Simulation summary

## monoclinic Be₂ZnSe₃ (space group No. 9), substitutional aluminum on the zinc site (Al(Zn)), under the most favorable growth conditions for the defect
r²SCAN with HSE06 band edges results
formation energy in the +1 charge state with the Fermi level at the valence band maximum: -1.50 eV
formation energy in the -1 charge state with the Fermi level at the valence band maximum: 4.94 eV

## tetragonal vanadium antimonate (space group No. 109), (101) surface plane, a half-occupied layer of O termination above SbO₂, from the bulk band edges
r²SCAN results
ionisation energy: 4.8 eV

## Ca2SnSe3 (space group P-3m1), (10-12) surface, ending in Ca2SnSe3 over Ca2SnSe3
r²SCAN+rVV10 results
direction-averaged surface stress (tensile positive): 0.6 N/m

## La9Al3O2 (space group P-3m1), (10-11) surface, ending in La3Al3 over La6O2 and, on the other side, ending in La6O2 over La3Al3
r²SCAN results
average surface energy: 0.81 J/m^2
isotropic part of the mean tensile surface stress: 1.1 N/m

## orthorhombic zinc tantalate (space group No. 60), interstitial hydrogen (Hᵢ), under the most favorable growth conditions for the defect
r²SCAN with HSE06 band edges results
remark: further charges may be stable
formation energy in the +1 charge state with the Fermi level at the valence band maximum: -2.64 eV
formation energy in the -1 charge state with the Fermi level at the valence band maximum: 6.41 eV

## orthorhombic Sb₂Te₂S (space group No. 62), (010) surface plane, Sb₂Te₂S termination above Sb₂Te₂S
r²SCAN+rVV10 results
direction-averaged surface stress (tensile positive): -0.2 N/m

## monoclinic CaP₇ (space group No. 14), (101̄) surface plane, Ca termination above 2 P
r²SCAN results
electron work function: 4.2 eV

## monoclinic BiHSe₂O₆ (space group No. 9), substitutional chlorine on the oxygen site (Cl(O)), Wyckoff site 4a, x = 0.24, y = 0.23, z = 0.13
r²SCAN+rVV10 with HSE06 band edges results
number of unpaired electrons in the +1 charge state: 0.00
number of unpaired electrons in the 0 charge state: 1
number of unpaired electrons in the -1 charge state: 0.00

## InGa2As3 (space group Cc), As on Ga's site, site 4a at 0.0 0.42 -0.0
HSE results
ε(+2/+1) − Ev: 0.58 eV
Ec − ε(+2/+1): 0.42 eV
ε(+1/0) − Ev: 0.93 eV
Ec − ε(+1/0): 0.08 eV

## DyOs2 (space group P63/mmc), (10-10) surface, ending in Dy2Os over 2 Os
r²SCAN results
direction-averaged surface stress (tensile positive): 3.8 N/m

## half-Heusler PtScSb, substitutional selenium on the antimony site (Se(Sb))
DD-RSH-CAM results
remark: further charges may be stable
ε(+1/0) − Ev: 0.71 eV
Ec − ε(+1/0): 0.04 eV

## HfRh4Zn3 (space group P4/mmm), (100) surface, ending in HfRh2Zn over Rh2Zn2 and, on the other side, ending in Rh2Zn2 over HfRh2Zn
r²SCAN results
average surface energy: 2.00 J/m^2
isotropic part of the mean tensile surface stress: 2.4 N/m

## 4H-silicon carbide, defect pair of a carbon vacancy and substitutional aluminum on the silicon site (V(C)–Al(Si))
r²SCAN results
E_bind (energy cost of separating the pair) for (Al(Si)–V(C)) (q = +1) formed from Al(Si) (q = -1) + V(C) (q = +2): 1.57 eV
E_bind (energy cost of separating the pair) for (Al(Si)–V(C)) (q = 0) formed from Al(Si) (q = -1) + V(C) (q = +1): 1.22 eV
E_bind (energy cost of separating the pair) for (Al(Si)–V(C)) (q = -1) formed from Al(Si) (q = -1) + V(C) (q = 0): 0.58 eV
E_bind (energy cost of separating the pair) for (Al(Si)–V(C)) (q = -2) formed from Al(Si) (q = -1) + V(C) (q = -1): 0.25 eV

## LiTlNd2Mo4O16 (space group C2/c), Pb on Tl's site
HSE results
remark: further charges may be stable; 4f levels left out
ε(+1/0) − Ev: 3.02 eV
Ec − ε(+1/0): 0.80 eV

## orthorhombic NbAgRb₂S₄ (space group No. 70), sulfur self-interstitial (Sᵢ)
r²SCAN+rVV10 with HSE06 band edges results
remark: further charges may be stable
ε(+1/0) − Ev: 0.36 eV
Ec − ε(+1/0): 2.77 eV

## Ba3MgTa2O9 (space group P-3m1), Fe on Mg's site
r²SCAN with HSE06 band edges results
remark: further charges may be stable
emission FWHM at 300 K for hole capture in charge state 0: 0.64 eV

## monoclinic TiZrCa₂N₄ (space group No. 10), (111) surface plane, 2 N termination above Ca₂ZrTi, from the bulk band edges
r²SCAN results
ionisation energy: 3.3 eV

## tetragonal AlInAg₂Se₄ (space group No. 82), (110) surface plane, AgAlSe₂ termination above Se, from the bulk band edges
r²SCAN+rVV10 results
electron affinity χ: 4.8 eV

## tetragonal GaCoBa (space group No. 129)
r²SCAN+rVV10 results
monolayer strain on release from the crystal: 0.8 %
interlayer distance in the bulk crystal: 9.20 Å
closest interlayer contact distance: 5.03 Å

## delafossite CuInO2 (space group R-3m), O vacancy, in the growth that favours it most
r²SCAN with HSE06 band edges results
remark: further charges may be stable
defect formation energy with EF halfway between the VBM and CBM: 2.62 eV

## orthorhombic Cu₂La₂O₅ (space group No. 55), (111) surface plane, O (out of LaCuO) termination above La, Cu, O, O, LaCu (out of LaCuO) and O
r²SCAN results
shift of the outer O atoms toward the vacuum, relative to the slab midplane: -0.52 Å

## monoclinic IrSbP (space group No. 14), interstitial hydrogen (Hᵢ), under the most favorable growth conditions for the defect
r²SCAN with HSE06 band edges results
formation energy in the +1 charge state with the Fermi level at the valence band maximum: 1.16 eV
formation energy in the 0 charge state with the Fermi level at the valence band maximum: 2.42 eV
formation energy in the -1 charge state with the Fermi level at the valence band maximum: 3.33 eV

## wolframite-type magnesium molybdate, substitutional cobalt on the magnesium site (Co(Mg))
r²SCAN with HSE06 band edges results
remark: further charges may be stable
number of unpaired electrons in the +3 charge state: 2
number of unpaired electrons in the +1 charge state: 4
number of unpaired electrons in the 0 charge state: 3

## monoclinic Na₂MnN₄H₈ (space group No. 14), (101̄) surface plane, H termination above H and Mn, from the bulk band edges
r²SCAN results
electron affinity χ: 1.4 eV